With HSE06, we obtain for Cs1 F9 Hg3 (#191) a computed band gap of 0.0 eV.